[r2SCAN ΔSCF on r2SCAN+rVV10 geometries] non-crystalline SiO2 carrying 4.1 OH per nm² of surface, C atom (in C4H12N, which has no bond to the surface; bonded to 3 H and C; one of 3 alike) of reacted tBuNH2 (turned into C4H12N (with H from the slab, with no bond to the surface)), surface concentration Γ = 0.69 nm⁻² (remark: not checked against measurements; one small patch, and a learned potential made the glass; the surface is metastable, as it has a lower form; other products may be lower): core-level C 1s binding-energy shift (relative to C bonded to 3 H and C in gaseous tBuNH2) = 0.42 eV, initial-state part of the C 1s shift (relative to C bonded to 3 H and C in gaseous tBuNH2) = 1.12 eV, final-state (screening) part of the C 1s shift (relative to C bonded to 3 H and C in gaseous tBuNH2) = -0.70 eV
[r2SCAN+rVV10] amorphous hydrogenated silicon carbonitride (a-SiCN:H) containing 39 at.% hydrogen (Si36N22C28H54 model), reaction Si-H + H2O → Si-OH + H2 of one molecule with one Si-H bond, at one 1.48 Å bond picked for a low product, with the attacked Si bonded to 2 H, 1 N and 1 C, and the leaving H to 1 Si (remark: this method missed its lab check on reaction energies; the glass is a bond-switching model): reaction energy (from the free gas and the empty glass, with the by-product removed to the gas, negative if favourable) = -1.28 eV
[B2GP-PLYP-D3(BJ)//ωB97X-D3(BJ)] gas-phase dissociative electron attachment e⁻ + InMe3(NMe3) → InMe2(NMe3)⁻ + CH3 (remark: not checked against measurements): thermochemical threshold energy at 0 K = 1.99 eV
[PBEsol (partly with r2SCAN force constants) + T-matrix and Boltzmann transport] zinc-blende aluminum monophosphide, P-site Sn, charge state -1, free-carrier scattering neglected, defect concentration 1 × 10²⁰ cm⁻³, T = 300 K, RTA (remark: the same calculation in r2SCAN missed its lab check on dopants that give free carriers; the defect's scattering is probably a little low): phonon frequency (below which 50% of the heat is carried) = 3.1 THz, phonon mean free path (below which 50% of the heat is carried) = 94 nm
[ωB97M-V/C-PCM//B3LYP-D4 with no outer waters] the aqueous half-reaction [MoO2Cl(OH)(H2O)2] + H⁺ + e⁻ ⇌ [MoOCl(OH)2(H2O)2] (remark: the same calculation in ωB97M-V/SMD missed its lab check): standard reduction potential vs SHE = 0.42 V
[LAK with a full core hole on r2SCAN geometries] underdense amorphous InGaZnO4 of density 4.75 g/cm³, O atom (neighbours Zn at 1.90 Å (which has 5 O), In at 2.01 Å (4 O), In at 2.03 Å (5 O)), pristine structure from quench run 2, 1 eV line broadening, absolute energy scale set by the measured peak of ZnO (remark: such values missed their lab check; a learned potential made the glass): onset of the O K-edge absorption (where the cross-section reaches 0.25 Mb) = 531.14 eV, centroid of the O K-edge absorption (over 528 to 548 eV) = 538.26 eV, peak energy of the O K-edge absorption (1st of 3 peaks) = 534.7 eV, peak energy of the O K-edge absorption (2nd of 3 peaks) = 536.9 eV, peak energy of the O K-edge absorption (3rd of 3 peaks) = 539.2 eV
[PBEsol on rescaled r2SCAN geometries] TiSi (titanium monosilicide) (Pnma, No. 62), freestanding nanowire (growth direction [100], diameter 0.42 nm), 6-atom Ti3Si3 repeat unit (remark: not checked against measurements; partly reconstructed from the ideal cut): excess energy over the bulk crystal (0 K) = 2.231 eV/atom, excess energy per nominal surface area (0 K) = 2.55 J/m²
[r2SCAN+rVV10] co-substituted layered hexagonal Al0.75Sc0.25N (no buckling allowed) with Hf at a cation fraction of 8.33% and C at an anion fraction of 8.33%, 0 GPa, Al32Sc12Hf4C4N44 quasirandom supercell, single configuration: mean Bader charge of Al = 2.50 e, mean Bader charge of Hf = 2.28 e, mean Bader charge of Sc = 1.87 e, mean Bader charge of N = -2.29 e, mean Bader charge of C = -2.69 e
[ωB97M-V//ωB97X-D3(BJ)] gaseous GaMe2(C2H4), name: (ethylene)dimethylgallium (remark: not checked against measurements): adiabatic electron affinity = 1.06 eV
[ωB97M-V//ωB97X-D3(BJ)] gas-phase dissociative ionization e⁻ + BMe2(NCO) → BMe(NCO) + CH3⁺ + 2 e⁻ (remark: not checked against measurements): thermochemical threshold energy at 0 K = 14.18 eV
[HSE06 on r2SCAN geometries] amorphous In-Ga-Zn-O (In:Ga:Zn = 2:1:2), O atom (bonded to 2 Ga and 1 Zn; 3.21 Å from the defect) at an O vacancy (charge 0; the missing O was bonded to 1 In, 1 Ga and 2 Zn; nearest metals Zn at 1.6 Å, Ga at 1.8 Å, Zn at 1.8 Å, In at 2.9 Å and Zn at 3.4 Å) (remark: such values missed their lab check; a learned potential made the glass): quadrupole coupling C_Q of ¹⁷O = 5.83 MHz
[PBE0-D3(BJ)] gas-phase reaction Mo(OtBu)5 → Mo(OtBu)4 + OtBu (remark: not checked against measurements; a ground state's spin is unsure): bond dissociation enthalpy at 298 K = 264.2 kJ/mol, reaction entropy at 298 K and 1 bar = 207 J/(mol K)
[optB88-vdW//rev-vdW-DF2] *SiCl2N(CH3)2 → *SiClN(CH3)2 + *Cl on t-WSi2(112) (tetragonal phase, Si-terminated) (remark: the same calculation in rev-vdW-DF2 missed its lab check): activation barrier from the adsorbed reactant = 0.26 eV
[scalar-relativistic r2SCAN] an isolated pair of neutral Pd and Ta atoms, lowest electronic state found, head-on collision, by centre-of-mass energy (remark: not checked against measurements; lacks spin-orbit coupling, which matters here): distance of closest approach (at 1 eV) = 1.779 Å, distance of closest approach (at 3 eV) = 1.714 Å, distance of closest approach (at 10 eV) = 1.580 Å, distance of closest approach (at 30 eV) = 1.401 Å, distance of closest approach (at 100 eV) = 1.168 Å
[B2GP-PLYP-D3(BJ)//ωB97X-D3(BJ)] gas-phase dissociative ionization e⁻ + CH2NH2 → CH2=NH + H⁺ + 2 e⁻, parent molecule: aminomethyl radical (remark: not checked against measurements): thermochemical threshold energy at 0 K = 15.16 eV
[ωB97M-V//ωB97X-D3(BJ)] gaseous SnF, name: tin monofluoride: Sn 5p share of the orbital emptied by vertical ionization = 92 %, F 2p share of the orbital emptied by vertical ionization = 4 %, root-mean-square radius of the orbital emptied by vertical ionization = 1.8 Å
[r2SCAN-D4/SMD//B3LYP-D4 with 12 explicit outer waters] reaction [Bi(H2O)8]³⁺ + C4H4O6²⁻ ⇌ [Bi(C4H4O6)(H2O)5]⁺ + 3 H2O in aqueous solution, ligand, in any protonation state: L-tartrate (remark: the same calculation in ωB97M-V/SMD missed its lab check; the method's mean absolute error on like measurements is 1.9 log units): log10 of the binding constant at 25 °C = 8.9
[r2SCAN on HSE06 geometries] 4H-carborundum, Si-site Ni, 4H polytype, charge -1, spin 3/2, on the hexagonal site of Si, about C3v symmetry, nucleus: Ni with 4 C at 1.97 to 1.99 Å, part of the defect and with the most spin (remark: transition-metal guests' couplings missed their lab check; the orbital term is left out, and may be large): axial ⁶¹Ni hyperfine coupling b (A∥ = a + 2b) = 0.35 MHz
[transition-state theory on HSE06-D3(BJ)//r2SCAN+rVV10] model native oxide of W: a-WO3, 4.1 OH nm⁻², reaction O-H* + Ru(tmm)(CO)3 → O-Ru(CO)3(tmm·H)* (Ru(tmm)(CO)3 = tricarbonyl(trimethylenemethane)ruthenium) at a full inhibitor layer of (dimethylamino)trimethylsilane (bound by SiMe3(NMe2) + H* → SiC3H9* + C2H7N; 2.7 per nm²), 1.46 nm² supercell, gas pressure 10 Pa (remark: not checked against measurements; a higher saddle may lie on the way; one patch of a glass that a learned potential made; the product can fall back, so it assumes a further step that takes 1 s; with estimated vibrations): log10 of the net rate per site in s⁻¹, ignoring competing reactions (150 °C) = -44.5, log10 of the net rate per site in s⁻¹, ignoring competing reactions (250 °C) = -38.7, log10 of the net rate per site in s⁻¹, ignoring competing reactions (350 °C) = -34.7
[HISS + transition-state theory with r2SCAN prefactors] an O vacancy in amorphous In-Ga oxide (In:Ga = 3:1), 180-atom sample no. 1 (remark: a learned potential made the glass; not checked against measurements): activation energy of the defect's diffusivity (charge +2, 100 to 400 °C) = 1.41 eV, log10 of the diffusivity's Arrhenius prefactor in cm²/s (charge +2, 100 to 400 °C) = -2.0
[PBEsol (partly with r2SCAN force constants) + T-matrix and Boltzmann transport] rutile germanium(IV) oxide, O-site C, uncharged defects at 1E20/cm3, mean over crystal directions (remark: the same calculation in r2SCAN missed its lab check; the change in the bonds probably reaches beyond the atoms calculated): reduction of the lattice thermal conductivity at 300 K = 15 %, added thermal resistivity at 300 K = 3.9 m K/kW
[rev-vdW-DF2] dissociation step *CCHC(CHC)CHC → *CCHCCHC + *CHC on the (0001) facet of Co (remark: this method missed its lab check): activation barrier from the adsorbed reactant = 1.10 eV
[optB88-vdW//rev-vdW-DF2] Ru(10-15) with adsorbed CH3CH2CH3 (remark: the same calculation in rev-vdW-DF2 missed its lab check on binding energies): harmonic free energy of adsorption at 10 Pa (200 °C) = 0.47 eV, harmonic free energy of adsorption at 10 Pa (300 °C) = 0.71 eV, harmonic free energy of adsorption at 10 Pa (400 °C) = 0.94 eV
[LAK + Landauer transport] Si substituting for Ti at the (101) twin boundary in C54 TiSi2, 2.49 solute atoms per nm², with a the shortest axis and c the longest (remark: the same calculation in r2SCAN missed its lab check on pure metals' clean boundaries; may not be converged): specific resistance added to the clean boundary's = 0.359 fΩ m², specific resistance = 1.32 fΩ m², mean electron reflection probability = 46.1 %, Landauer conductance per area = 0.3486 ×10¹⁵ S/m²